Calculated properties

compound; method; remark; ΔE_hop, easy direction [eV]
individual In atom on the (110) surface of Mo; RPBE; the same calculation in r2SCAN+rVV10 missed its lab check on barriers; 0.200
individual Pt atom on the (0001) surface of Ru; RPBE; the same calculation in r2SCAN+rVV10 missed its lab check on barriers; 0.235
lone Cu adatom on a double pseudomorphic Ni layer supported on Cu(111); r2SCAN+rVV10; "not checked against measurements; the added element's arrangement is assumed"; 0.081
single Cu atom adsorbed on Ta(110) at a biaxial strain of −3%; r2SCAN+rVV10; not checked against measurements; 0.305